{"compound": "tetragonal aluminum titanium nitride AlTiN₂", "space_group": "P4/mmm, No. 123", "method": "DFT-r2SCAN", "modulus of rigidity [GPa]": 203, "Young's modulus [GPa]": 490, "measured": "Ti0.5Al0.5N (alloy): Young's modulus 450 GPa (film, approximate, sputtered coating, residual stress -1.5 GPa)"}
{"compound": "Cu2CdGeTe4", "space_group": "I-42m", "method": "r²SCAN+rVV10", "modulus of rigidity [GPa]": 23, "Young's modulus [GPa]": 59}
{"compound": "monoclinic lutetium nickel boride Lu₂Ni₅B₄", "space_group": "C2/m, No. 12", "method": "DFT-r2SCAN", "modulus of rigidity [GPa]": 84, "Young's modulus [GPa]": 217}
{"compound": "orthorhombic intermetallic Ti₄ZnGa₃", "space_group": "Fmmm, No. 69", "method": "DFT-r2SCAN", "modulus of rigidity [GPa]": 69, "Young's modulus [GPa]": 176}